Computed values

1. hexagonal ordered ScSe0.5S0.5 (P6_3/mmc, #194), spin-orbit: if heavy: r²SCAN electrical resistivity of a square nanowire 8 nm wide at 300 K (r2SCAN, with any SOC correction) 58.5 μΩ-cm